Relaxed structures from a DFT study of these cases:
- an O vacancy with added 2 H near the interface of HfO2 on Ge(001)
- an O vacancy near the interface of HfO2 on Ge(001)

They can include metastable forms and reference structures, such as a clean host or a free molecule. Learned potentials proposed many of the starting structures, and made any amorphous part.

A periodic cell (Ge88H6Hf37O85), relaxed in HSE06:
216
Lattice="11.3521 0 0 0 11.3521 0 -0.0988 -0.4446 27.7928" pbc="T T T"
Ge 0.335 2.403 0.47
Ge 8.131 5.494 0.529
Ge 5.851 7.923 0.513
Ge 11.076 8.73 0.461
Ge 2.642 0.032 0.62
Ge 5.083 3.191 0.642
Ge 3.278 4.962 0.627
Ge 8.788 11.243 0.672
Ge 9.799 6.983 1.688
Ge 7.07 9.753 1.716
Ge 4.187 1.344 1.944
Ge 1.439 4.052 1.926
Ge 4.184 6.841 1.935
Ge 6.907 4.046 2.028
Ge 1.293 9.853 1.971
Ge 10.073 1.351 2.07
Ge 11.266 5.555 3.151
Ge 8.459 8.371 3.249
Ge 5.647 11.181 3.196
Ge 2.755 8.355 3.265
Ge 2.752 2.639 3.44
Ge 8.468 2.697 3.35
Ge 5.608 5.54 3.46
Ge -0.012 11.206 3.515
Ge 7.049 1.207 4.696
Ge 9.892 4.176 4.703
Ge 1.332 6.914 4.663
Ge 4.217 9.788 4.67
Ge 4.175 4.082 4.813
Ge 7.06 6.998 4.756
Ge 9.841 9.745 4.77
Ge 1.394 1.271 4.894
Ge 5.639 2.638 6.143
Ge 2.731 5.523 6.149
Ge 11.293 8.314 6.13
Ge 5.613 8.39 6.143
Ge 11.285 2.736 6.176
Ge 8.48 5.574 6.152
Ge 2.841 11.175 6.194
Ge 8.431 11.182 6.164
Ge 9.859 1.279 7.549
Ge 7.051 4.108 7.522
Ge 4.167 6.954 7.534
Ge 1.369 9.738 7.534
Ge 4.243 1.251 7.619
Ge 1.351 4.129 7.623
Ge 9.901 6.938 7.618
Ge 7.026 9.781 7.596
Ge 5.588 5.51 8.918
Ge 11.296 11.175 8.917
Ge 2.808 2.703 9.003
Ge 8.48 2.733 8.958
Ge 2.751 8.337 8.982
Ge 8.488 8.397 9.003
Ge 5.62 11.16 9.041
Ge 11.283 5.513 9.067
Ge 1.347 1.233 10.322
Ge 7.079 1.291 10.329
Ge 7.021 6.935 10.303
Ge 4.209 4.152 10.442
Ge 4.151 9.727 10.426
Ge 9.872 4.08 10.491
Ge 1.35 6.958 10.456
Ge 9.928 9.81 10.45
Ge 2.718 -0.158 11.777
Ge 8.54 -0.013 11.783
Ge -0.008 2.583 11.83
Ge 5.665 2.653 11.75
Ge 8.406 5.597 11.789
Ge 5.623 8.289 11.769
Ge 2.735 5.544 11.888
Ge -0.037 8.367 11.926
Ge 7.042 9.886 12.986
Ge 4.082 1.363 13.105
Ge 7.142 4.014 13.169
Ge 1.414 3.969 13.266
Ge 4.282 6.876 13.311
Ge 9.848 6.931 13.3
Ge 9.942 1.235 13.4
Ge 1.359 9.844 13.358
Ge 5.494 -0.172 14.311
Ge 10.846 4.994 14.398
Ge 9.067 3.247 14.53
Ge 5.397 5.007 14.512
Ge 8.166 8.349 14.451
Ge 3.188 8.716 14.57
O 6.742 7.308 14.679
Ge 0.061 -0.059 14.941
Ge 2.844 2.583 14.869
O 4.399 9.992 15.171
H 1.087 1.047 15.333
O 4.253 3.772 15.251
H 6.308 0.508 15.44
H 2.869 5.297 15.467
H 11.208 5.287 15.849
O 5.955 5.291 16.189
O 2.687 8.425 16.214
O 8.151 8.86 16.186
O 8.687 3.08 16.261
O 3.022 5.667 16.336
O 10.753 10.72 16.485
O 8.526 5.997 16.676
Hf 6.707 7.22 16.719
O 0.107 7.943 17.033
O 4.367 0.661 17.336
O 5.014 8.014 17.268
Hf 4.173 9.807 17.422
O 2.147 10.661 17.411
O 5.846 3.037 17.494
Hf 7.592 4.255 17.471
Hf 1.857 7.008 17.472
O 8.236 0.598 17.583
Hf 4.305 4.46 17.608
O 2.554 3.259 17.836
O 6.214 10.36 17.775
Hf 6.28 1.101 17.944
O 0.375 5.663 17.927
Hf 2.516 1.195 18.015
Hf 8.295 9.907 18.041
Hf 9.909 6.794 18.142
Hf 0.325 9.768 18.077
O 5.897 5.589 18.503
O 7.678 7.807 18.473
O 0.545 1.389 18.626
Hf 9.783 1.646 18.643
O 9.921 8.748 18.735
O 2.972 5.667 18.779
O 10.56 3.608 18.925
O 1.9 8.335 18.937
O 8.119 2.836 19.01
O 8.425 5.35 18.954
Hf 1.124 4.161 19.086
O 9.926 11.026 19.192
O 4.073 9.912 19.491
O 5.776 0.951 19.844
O 2.954 1.121 19.939
O 4.316 3.753 19.864
Hf 6.888 6.569 19.904
O 0.992 10.43 19.915
O 7.633 10.229 19.995
O 10.279 6.359 20.105
Hf 9.214 4.181 20.446
O 5.993 8.232 20.547
O 10.11 1.774 20.74
Hf 2.493 9.2 20.72
Hf 5.715 10.296 20.668
Hf 0.899 0.914 20.844
O 1.302 2.922 20.751
O 1.377 5.403 20.8
Hf 3.476 5.49 20.782
Hf 4.533 2.12 20.98
Hf 9.308 10.35 21.088
O 7.941 5.58 21.314
O 3.391 7.403 21.302
O 5.431 5.838 21.468
O 10.555 4.466 21.934
Hf 10.96 6.722 21.927
O 9.423 8.54 21.908
O 8.156 3.184 22.027
O 0.875 8.383 21.987
O 4.173 9.625 22.035
O 1.994 10.929 22.1
O 10.872 -0.213 22.186
O 5.42 0.395 22.288
O 8.294 0.243 22.377
Hf 5.161 7.798 22.395
O 3.259 1.825 22.511
Hf 1.079 4.007 22.492
O 3.118 4.467 22.496
O 5.405 3.203 22.582
Hf 6.822 4.621 22.701
O 6.753 9.316 22.732
Hf 9.56 1.888 22.765
O 0.321 2.086 23.161
Hf 3.622 -0.058 23.369
O 0.872 5.884 23.421
O 6.765 6.797 23.372
Hf 0.64 9.849 23.377
O 9.59 6.488 23.451
Hf 8.369 8.19 23.703
Hf 6.757 -0.195 23.852
Hf 3.831 3.295 23.985
O 4.601 7.538 24.325
O 2.473 9.785 24.256
O 9.513 3.38 24.431
O 10.375 9.045 24.393
O 1.787 3.707 24.549
O 9.487 0.924 24.624
O 7.321 4.694 24.642
O 4.999 10.516 24.679
O 2.99 1.428 24.908
O 6.933 1.585 24.872
O 4.779 4.789 24.898
O 8.035 9.913 24.901
O 0.376 -0.168 25.034
Hf 1.01 1.762 25.095
Hf 9.29 5.381 25.096
Hf 6.047 6.329 25.298
Hf 1.458 5.734 25.394
O 8.109 7.045 25.503
Hf 3.636 8.842 25.61
Hf 9.826 10.557 25.599
Hf 8.496 2.282 25.792
O 2.195 7.504 25.798
O 11.001 5.682 26.064
O 11.041 2.322 26.615
O 5.219 7.818 26.673
O 8.591 4.107 26.926
O 2.509 4.821 26.864
O 8.61 0.483 27.006
H 5.457 2.34 27.028
H 0.303 7.901 26.952
O 3.333 9.966 27.232
O 1.475 0.811 27.608
O 6.674 6.036 27.602
O 9.898 9.674 27.583

A periodic cell (Ge88H6Hf37O85, charge -1, net moment 1 μB), relaxed in HSE06:
216
Lattice="11.3521 0 0 0 11.3521 0 -0.0988 -0.4446 27.7928" pbc="T T T"
Ge 0.303 2.413 0.482
Ge 8.109 5.496 0.539
Ge 5.828 7.929 0.518
Ge 11.067 8.727 0.473
Ge 2.62 0.038 0.609
Ge 3.245 4.975 0.646
Ge 5.059 3.213 0.65
Ge 8.772 11.238 0.695
Ge 9.781 6.989 1.692
Ge 7.048 9.758 1.726
Ge 4.163 1.355 1.938
Ge 1.414 4.057 1.944
Ge 4.16 6.86 1.94
Ge 6.884 4.062 2.038
Ge 1.277 9.87 1.974
Ge 10.053 1.362 2.082
Ge 11.248 5.573 3.16
Ge 5.629 11.201 3.196
Ge 2.743 8.381 3.269
Ge 8.445 8.384 3.254
Ge 2.735 2.646 3.448
Ge 8.452 2.72 3.354
Ge 5.595 5.569 3.46
Ge 11.332 11.226 3.517
Ge 7.031 1.235 4.692
Ge 9.871 4.201 4.708
Ge 1.315 6.944 4.661
Ge 4.201 9.815 4.675
Ge 4.165 4.106 4.799
Ge 7.045 7.023 4.767
Ge 9.83 9.77 4.763
Ge 1.375 1.288 4.908
Ge 5.63 2.676 6.136
Ge 2.729 5.554 6.128
Ge 11.282 8.35 6.129
Ge 8.427 11.22 6.148
Ge 11.264 2.766 6.18
Ge 8.467 5.603 6.163
Ge 5.607 8.431 6.15
Ge 2.829 11.199 6.206
Ge 7.037 4.138 7.533
Ge 4.152 6.988 7.522
Ge 1.351 9.771 7.55
Ge 4.233 1.298 7.608
Ge 9.832 1.315 7.558
Ge 1.347 4.168 7.595
Ge 9.885 6.985 7.616
Ge 7.028 9.842 7.586
Ge 11.278 -0.128 8.925
Ge 5.578 5.559 8.915
Ge 5.635 -0.115 9.024
Ge 2.784 2.74 8.984
Ge 8.456 2.763 8.985
Ge 11.302 5.567 9.03
Ge 2.747 8.363 8.982
Ge 8.487 8.468 8.995
Ge 1.355 1.265 10.327
Ge 7.012 7.009 10.278
Ge 7.056 1.343 10.402
Ge 9.92 4.119 10.441
Ge 4.181 4.191 10.415
Ge 4.167 9.797 10.363
Ge 1.326 7.004 10.467
Ge 9.938 9.848 10.473
Ge 8.475 5.682 11.682
Ge 5.575 8.352 11.737
Ge 2.686 11.152 11.744
Ge 8.555 0.022 11.831
Ge -0.004 2.628 11.829
Ge 5.592 2.732 11.789
Ge 2.712 5.561 11.87
Ge 0.062 8.508 11.964
Ge 7.137 4.171 13.035
Ge 7.011 9.916 12.996
Ge 4.001 1.35 13.08
Ge 9.895 7.015 13.236
Ge 1.354 4.066 13.291
Ge 4.086 7.049 13.258
Ge 9.95 1.333 13.439
Ge 1.198 10.177 13.489
Ge 5.464 -0.123 14.311
Ge 5.82 5.725 14.305
Ge 8.979 3.355 14.412
Ge 10.778 5.071 14.409
Ge 8.211 8.395 14.451
Ge 3.033 8.895 14.57
O 6.799 7.248 14.689
Ge 2.493 2.387 14.771
O 4.393 10.044 15.183
H 6.269 0.601 15.416
Ge 0.001 0.725 15.509
O 4.01 3.23 15.573
H 4.66 2.54 15.763
H 11.164 5.34 15.854
O 5.904 5.303 16.043
O 8.458 3.139 16.08
O 3.108 5.629 16.243
O 2.7 8.458 16.23
O 8.093 8.829 16.187
H 10.732 1.926 16.516
O 10.857 10.784 16.635
O 8.531 5.989 16.689
Hf 6.731 7.188 16.829
O 0.186 7.805 16.952
O 5.057 8.041 17.268
O 4.431 0.728 17.386
O 5.843 3.042 17.441
Hf 4.203 4.498 17.416
Hf 1.984 6.834 17.376
Hf 4.232 9.836 17.412
O 2.239 10.697 17.416
O 8.291 0.54 17.475
Hf 7.562 4.239 17.453
O 6.241 10.402 17.786
O 2.515 3.2 17.864
O 0.419 5.583 17.933
Hf 6.38 1.158 18.012
Hf 0.515 9.59 17.965
Hf 9.982 6.778 18.106
Hf 8.329 9.911 18.067
Hf 2.606 1.175 18.15
O 5.986 5.62 18.388
Hf 9.852 1.557 18.503
O 7.738 7.771 18.527
O 9.994 8.802 18.541
O 0.608 1.336 18.749
O 3.015 5.587 18.782
O 8.082 2.684 18.895
O 10.535 3.53 18.907
O 2.007 8.244 18.866
O 8.483 5.248 18.977
Hf 1.095 4.073 19.108
O 9.796 -0.256 19.368
O 4.081 9.886 19.488
O 5.819 0.924 19.898
Hf 6.935 6.503 19.92
O 0.97 10.313 19.867
O 4.35 3.683 19.98
O 7.595 10.136 20
O 2.991 1.043 20.059
O 10.341 6.557 20.054
Hf 9.178 3.986 20.447
O 6.002 8.167 20.56
Hf 2.476 9.114 20.681
Hf 5.69 10.253 20.674
Hf 0.828 0.842 20.817
O 10.095 1.858 20.8
O 1.298 2.845 20.809
O 1.392 5.323 20.789
Hf 3.48 5.397 20.787
Hf 4.561 2.069 21.062
Hf 9.204 10.341 21.171
O 7.979 5.493 21.317
O 3.392 7.332 21.293
O 5.454 5.78 21.455
O 10.536 4.487 21.856
Hf 10.895 6.709 21.918
O 9.396 8.505 21.946
O 8.101 3.106 22.047
O 0.864 8.34 22.001
O 4.141 9.572 22.031
O 1.948 10.889 22.097
O 10.822 -0.221 22.198
O 5.394 0.336 22.325
O 8.231 0.235 22.429
Hf 5.138 7.744 22.381
Hf 1.054 3.98 22.502
O 3.264 1.795 22.586
O 3.093 4.445 22.552
O 5.397 3.178 22.677
Hf 6.82 4.59 22.714
Hf 9.545 1.852 22.794
O 6.74 9.284 22.754
O 0.275 2.09 23.232
Hf 3.576 -0.1 23.368
O 0.817 5.85 23.43
O 6.736 6.754 23.381
Hf 0.611 9.815 23.365
O 9.535 6.447 23.468
Hf 8.333 8.156 23.734
Hf 6.707 -0.235 23.901
Hf 3.799 3.269 24.043
O 4.575 7.511 24.326
O 2.427 9.752 24.265
O 9.453 3.363 24.436
O 10.341 9.02 24.406
O 1.757 3.686 24.589
O 9.449 0.896 24.659
O 7.27 4.668 24.669
O 4.946 10.469 24.7
O 6.885 1.539 24.93
O 8 9.881 24.938
O 0.344 -0.195 25.045
O 2.959 1.394 24.959
O 4.718 4.767 24.998
Hf 0.989 1.736 25.132
Hf 9.248 5.357 25.117
Hf 5.999 6.298 25.312
Hf 1.412 5.71 25.396
O 8.071 7.019 25.528
Hf 3.605 8.816 25.608
Hf 9.804 10.53 25.615
Hf 8.458 2.258 25.812
O 2.165 7.476 25.801
O 10.957 5.673 26.08
O 10.995 2.32 26.634
O 5.192 7.811 26.68
O 8.559 4.09 26.947
O 2.436 4.82 26.903
O 8.584 0.469 27.033
H 5.436 2.364 27.037
H 0.298 7.902 26.964
O 3.297 9.953 27.23
O 1.447 0.824 27.609
O 6.644 6.034 27.624
O 9.881 9.667 27.606

A periodic cell (Ge88H6Hf37O85, charge -2), relaxed in HSE06:
216
Lattice="11.3521 0 0 0 11.3521 0 -0.0988 -0.4446 27.7928" pbc="T T T"
Ge 0.346 2.441 0.466
Ge 8.119 5.502 0.545
Ge 5.847 7.941 0.506
Ge 11.077 8.75 0.463
Ge 2.652 0.053 0.584
Ge 5.091 3.232 0.659
Ge 3.28 4.99 0.661
Ge 8.779 11.265 0.703
Ge 9.796 7.008 1.68
Ge 7.062 9.775 1.716
Ge 4.186 1.369 1.928
Ge 1.44 4.077 1.944
Ge 4.182 6.889 1.937
Ge 1.297 9.898 1.952
Ge 10.084 1.399 2.058
Ge 6.906 4.082 2.054
Ge 11.271 5.6 3.149
Ge 8.466 8.409 3.244
Ge 5.652 11.223 3.19
Ge 8.488 2.746 3.348
Ge 2.762 8.414 3.254
Ge 2.762 2.668 3.442
Ge 5.616 5.602 3.458
Ge 0.004 11.263 3.495
Ge 1.336 6.979 4.644
Ge 7.062 1.264 4.676
Ge 9.897 4.234 4.701
Ge 4.219 9.844 4.666
Ge 9.85 9.817 4.737
Ge 4.185 4.138 4.787
Ge 7.066 7.055 4.76
Ge 1.397 1.316 4.898
Ge 8.45 -0.097 6.141
Ge 5.662 2.714 6.112
Ge 2.751 5.59 6.114
Ge 11.308 8.406 6.095
Ge 5.625 8.463 6.141
Ge 11.289 2.799 6.168
Ge 8.493 5.64 6.151
Ge 2.853 11.232 6.196
Ge 7.06 4.175 7.517
Ge 4.173 7.021 7.516
Ge 1.374 9.807 7.539
Ge 4.271 1.333 7.578
Ge 9.859 1.351 7.55
Ge 1.374 4.204 7.577
Ge 9.909 7.055 7.572
Ge 7.043 9.876 7.573
Ge 11.305 -0.092 8.918
Ge 5.602 5.593 8.908
Ge 5.654 -0.078 9.01
Ge 2.824 2.77 8.953
Ge 8.474 2.806 8.97
Ge -0.02 5.651 8.966
Ge 2.773 8.406 8.978
Ge 8.509 8.512 8.979
Ge 1.381 1.328 10.3
Ge 7.016 7.072 10.268
Ge 7.086 1.361 10.384
Ge 4.201 4.221 10.403
Ge 9.938 4.236 10.352
Ge 4.17 9.858 10.368
Ge 1.343 7.048 10.452
Ge 9.931 9.905 10.461
Ge -0.013 2.74 11.7
Ge 8.487 5.737 11.655
Ge 5.597 8.419 11.743
Ge 2.677 -0.154 11.761
Ge 8.624 0.132 11.848
Ge 5.615 2.746 11.768
Ge 2.723 5.584 11.854
Ge 0.071 8.561 11.935
Ge 7.231 4.139 12.991
Ge 7.064 9.981 12.995
Ge 4 1.408 13.092
Ge 1.399 4.042 13.244
Ge 4.141 7.031 13.237
Ge 9.921 7.049 13.221
Ge 10.27 1.266 13.386
Ge 1.172 10.209 13.517
Ge 5.451 -0.117 14.308
Ge 9.1 3.282 14.337
Ge 10.824 5.079 14.343
Ge 5.884 5.676 14.259
Ge 8.214 8.414 14.459
Ge 3.034 8.86 14.533
O 6.828 7.224 14.669
Ge 2.475 2.369 14.836
O 4.39 10.025 15.178
H 6.241 0.566 15.475
O 4.014 3.316 15.541
H 4.723 2.671 15.642
H 11.193 5.381 15.788
Ge 9.416 0.327 15.897
O 8.428 3.14 15.993
O 5.926 5.274 16.015
O 2.688 8.424 16.218
O 8.007 8.819 16.219
O 3.074 5.638 16.276
H 10.329 1.536 16.636
O 8.537 5.969 16.71
Hf 6.712 7.157 16.796
O 10.221 10.391 16.944
O 0.09 7.798 17.011
O 5.05 8.032 17.235
O 4.342 0.627 17.358
O 5.803 2.996 17.417
Hf 7.536 4.184 17.405
Hf 4.168 4.486 17.411
Hf 1.915 6.831 17.38
Hf 4.124 9.775 17.362
O 2.063 10.635 17.388
O 8.214 0.493 17.503
O 2.486 3.177 17.88
O 0.379 5.557 17.941
Hf 6.26 1.092 17.969
O 6.16 10.333 18.037
Hf 2.489 1.135 18.067
Hf 0.382 9.551 18.057
Hf 9.941 6.67 18.176
Hf 8.397 9.762 18.163
O 5.911 5.588 18.364
O 7.709 7.734 18.527
Hf 9.795 1.564 18.689
O 0.54 1.278 18.757
O 2.938 5.56 18.807
O 8.072 2.697 18.889
O 10.54 3.527 18.94
O 1.894 8.178 18.914
O 9.989 8.616 18.886
O 8.389 5.226 18.962
Hf 1.11 4.087 19.136
O 3.939 9.826 19.42
O 9.749 -0.302 19.461
O 5.775 0.952 19.86
Hf 6.86 6.455 19.899
O 0.934 10.286 19.911
O 2.95 1.031 19.984
O 4.323 3.691 19.982
O 10.272 6.176 20.147
O 7.602 10.072 20.078
Hf 9.231 4.108 20.475
O 5.949 8.146 20.508
Hf 5.633 10.223 20.464
Hf 2.44 9.073 20.699
Hf 0.844 0.813 20.835
O 10.116 1.849 20.824
O 1.297 2.831 20.812
Hf 3.46 5.395 20.813
O 1.369 5.315 20.85
Hf 4.519 2.061 21.033
Hf 9.198 10.266 21.246
O 7.936 5.527 21.327
O 3.381 7.319 21.334
O 5.436 5.775 21.463
O 8.123 3.137 22.04
O 10.535 4.39 22.004
Hf 10.915 6.641 21.976
O 0.846 8.296 22.026
O 9.43 8.414 21.986
O 4.172 9.569 21.959
O 1.959 10.843 22.089
O 10.836 -0.259 22.221
O 5.404 0.307 22.265
Hf 5.167 7.755 22.379
O 8.259 0.241 22.45
Hf 1.077 3.929 22.538
O 3.239 1.763 22.561
O 3.11 4.414 22.562
O 5.397 3.147 22.655
Hf 6.816 4.568 22.72
Hf 9.562 1.885 22.809
O 6.799 9.209 22.787
Hf 3.604 -0.136 23.321
O 0.301 2.047 23.26
O 6.737 6.713 23.402
Hf 0.611 9.788 23.386
O 0.844 5.821 23.457
O 9.559 6.397 23.513
Hf 6.716 -0.273 23.839
Hf 8.352 8.112 23.776
Hf 3.826 3.227 24.044
O 2.446 9.728 24.244
O 4.569 7.481 24.313
O 10.346 9.003 24.435
O 9.445 3.344 24.458
O 1.791 3.654 24.611
O 9.446 0.905 24.673
O 7.269 4.623 24.684
O 4.956 10.421 24.654
O 3.015 1.366 24.946
O 6.853 1.504 24.891
O 8.009 9.872 24.944
O 4.725 4.731 24.999
O 0.353 -0.218 25.06
Hf 1.04 1.698 25.159
Hf 9.258 5.313 25.16
Hf 5.995 6.268 25.314
Hf 1.435 5.691 25.42
O 8.073 6.979 25.552
Hf 3.62 8.803 25.594
Hf 9.795 10.537 25.619
Hf 8.396 2.241 25.797
O 2.173 7.467 25.806
O 10.977 5.648 26.102
O 11.054 2.347 26.62
O 5.209 7.805 26.662
O 2.477 4.823 26.913
H 0.291 7.927 26.944
O 8.568 0.487 27.033
H 5.472 2.397 27.042
O 8.557 4.069 26.962
O 3.324 9.961 27.206
O 1.496 0.853 27.574
O 6.643 6.025 27.626
O 9.884 9.693 27.607

A periodic cell (Ge88H6Hf37O85, charge -2), relaxed in HSE06:
216
Lattice="11.3521 0 0 0 11.3521 0 -0.0988 -0.4446 27.7928" pbc="T T T"
Ge 0.315 2.411 0.476
Ge 8.113 5.493 0.537
Ge 5.835 7.929 0.513
Ge 11.065 8.728 0.458
Ge 2.632 0.035 0.604
Ge 5.066 3.207 0.651
Ge 3.258 4.969 0.654
Ge 8.773 11.24 0.684
Ge 9.785 6.988 1.685
Ge 7.053 9.758 1.721
Ge 4.168 1.351 1.939
Ge 1.42 4.053 1.943
Ge 4.168 6.859 1.938
Ge 6.89 4.059 2.036
Ge 1.281 9.864 1.96
Ge 10.056 1.36 2.071
Ge 11.251 5.57 3.155
Ge 8.45 8.381 3.248
Ge 5.633 11.196 3.194
Ge 8.456 2.715 3.349
Ge 2.743 8.376 3.263
Ge 2.738 2.642 3.448
Ge 5.598 5.565 3.459
Ge 11.333 11.218 3.504
Ge 7.033 1.232 4.69
Ge 9.872 4.198 4.703
Ge 1.316 6.939 4.658
Ge 4.199 9.812 4.669
Ge 4.167 4.104 4.799
Ge 7.048 7.021 4.761
Ge 9.833 9.766 4.76
Ge 1.371 1.28 4.897
Ge 5.628 2.671 6.137
Ge 2.727 5.548 6.129
Ge 11.281 8.342 6.129
Ge 5.605 8.427 6.142
Ge 8.429 11.216 6.145
Ge 11.263 2.759 6.171
Ge 8.467 5.599 6.157
Ge 2.822 11.194 6.197
Ge 7.04 4.135 7.531
Ge 4.152 6.987 7.518
Ge 1.35 9.766 7.547
Ge 4.218 1.293 7.602
Ge 9.835 1.311 7.556
Ge 1.341 4.158 7.591
Ge 9.883 6.975 7.617
Ge 7.023 9.838 7.578
Ge 11.276 -0.136 8.925
Ge 5.573 5.552 8.91
Ge 5.619 -0.122 9.011
Ge 2.771 2.73 8.988
Ge 8.459 2.761 8.983
Ge 11.295 5.55 9.031
Ge 2.746 8.361 8.981
Ge 8.482 8.466 8.989
Ge 1.339 1.259 10.339
Ge 7.006 7.007 10.27
Ge 7.038 1.34 10.374
Ge 4.17 4.189 10.411
Ge 4.159 9.798 10.371
Ge 9.925 4.099 10.462
Ge 1.322 6.995 10.455
Ge 9.919 9.853 10.47
Ge 8.47 5.679 11.671
Ge 5.569 8.346 11.737
Ge 8.538 0.05 11.811
Ge 5.586 2.726 11.771
Ge 2.684 11.158 11.758
Ge -0.031 2.583 11.873
Ge 2.69 5.545 11.869
Ge 0.061 8.504 11.941
Ge 7.136 4.162 13.018
Ge 7.012 9.92 12.977
Ge 3.989 1.382 13.09
Ge 9.908 6.997 13.218
Ge 1.382 4.014 13.302
Ge 4.079 7.033 13.252
Ge 9.948 1.228 13.496
Ge 1.167 10.175 13.486
Ge 5.453 -0.123 14.289
Ge 5.827 5.719 14.301
Ge 8.977 3.307 14.372
Ge 10.783 5.033 14.375
Ge 8.23 8.396 14.424
Ge 3.018 8.89 14.552
O 6.81 7.255 14.669
Ge 2.565 2.415 14.883
O 4.382 10.039 15.165
H 6.265 0.588 15.404
O 4.117 3.372 15.505
Ge 11.276 0.553 15.71
H 4.817 2.725 15.657
H 11.134 5.333 15.825
O 8.392 3.18 16.033
O 5.924 5.332 16.05
O 2.703 8.453 16.221
O 8.12 8.83 16.168
O 3.095 5.656 16.263
H 10.509 1.824 16.635
O 8.543 6.008 16.696
Hf 6.748 7.214 16.809
O 10.533 10.624 16.803
O 0.147 7.83 17.004
O 5.053 8.031 17.264
O 4.389 0.681 17.356
O 5.829 3.037 17.444
Hf 7.547 4.24 17.449
Hf 4.21 4.528 17.417
Hf 1.964 6.859 17.385
Hf 4.21 9.816 17.387
O 2.159 10.661 17.428
O 8.253 0.587 17.546
O 6.249 10.385 17.74
O 2.537 3.215 17.86
O 0.418 5.596 17.933
Hf 6.324 1.124 17.974
Hf 8.41 9.935 18.014
Hf 2.557 1.171 18.084
Hf 9.961 6.751 18.144
Hf 0.443 9.581 18.062
O 5.958 5.621 18.393
O 7.731 7.793 18.511
Hf 9.819 1.598 18.558
O 0.594 1.336 18.747
O 9.985 8.736 18.743
O 2.99 5.595 18.801
O 8.113 2.773 18.928
O 10.568 3.569 18.923
O 1.984 8.232 18.904
O 8.45 5.293 18.962
Hf 1.13 4.105 19.111
O 9.835 -0.249 19.396
O 4.083 9.882 19.472
O 5.801 0.927 19.87
Hf 6.918 6.522 19.899
O 0.983 10.316 19.914
O 2.982 1.062 20.004
O 4.348 3.707 19.99
O 7.607 10.16 19.963
O 10.317 6.339 20.104
Hf 9.235 4.1 20.443
O 5.997 8.184 20.546
Hf 5.706 10.262 20.641
Hf 2.498 9.126 20.688
Hf 0.829 0.857 20.809
O 10.136 1.886 20.808
O 1.325 2.864 20.809
O 1.393 5.343 20.826
Hf 3.485 5.415 20.803
Hf 4.544 2.072 21.03
Hf 9.207 10.313 21.152
O 7.971 5.546 21.316
O 3.403 7.346 21.313
O 5.456 5.8 21.461
Hf 10.936 6.686 21.942
O 9.419 8.474 21.936
O 8.132 3.152 22.028
O 10.553 4.459 21.952
O 0.876 8.339 22.006
O 4.163 9.587 22.024
O 1.964 10.907 22.105
O 10.824 -0.229 22.189
O 5.408 0.348 22.305
O 8.246 0.251 22.401
Hf 5.159 7.762 22.38
Hf 1.078 3.968 22.518
O 3.271 1.803 22.574
O 3.116 4.46 22.568
O 5.411 3.182 22.659
Hf 6.832 4.598 22.697
O 6.776 9.293 22.726
Hf 9.557 1.879 22.77
O 0.296 2.079 23.241
Hf 3.596 -0.092 23.36
O 0.854 5.856 23.447
O 6.753 6.77 23.385
Hf 0.62 9.828 23.354
O 9.569 6.448 23.484
Hf 8.359 8.153 23.725
Hf 6.731 -0.226 23.869
Hf 3.831 3.27 24.035
O 4.586 7.511 24.321
O 2.442 9.758 24.262
O 9.463 3.362 24.445
O 10.352 9.026 24.4
O 9.44 0.898 24.642
O 1.782 3.681 24.599
O 7.285 4.672 24.656
O 4.972 10.465 24.679
O 6.877 1.547 24.912
O 8.009 9.88 24.922
O 0.351 -0.191 25.045
O 2.988 1.39 24.951
O 4.738 4.766 25.004
Hf 1.016 1.733 25.133
Hf 9.265 5.351 25.121
Hf 6.017 6.302 25.306
Hf 1.435 5.709 25.406
O 8.088 7.015 25.531
Hf 3.62 8.821 25.599
Hf 9.807 10.539 25.601
Hf 8.452 2.257 25.796
O 2.186 7.477 25.814
O 10.976 5.664 26.086
O 11.014 2.319 26.627
O 5.209 7.816 26.673
O 8.561 4.085 26.945
O 2.455 4.816 26.91
H 0.291 7.903 26.946
O 8.582 0.472 27.022
H 5.438 2.361 27.035
O 3.32 9.959 27.224
O 1.463 0.824 27.604
O 6.65 6.032 27.622
O 9.882 9.671 27.594
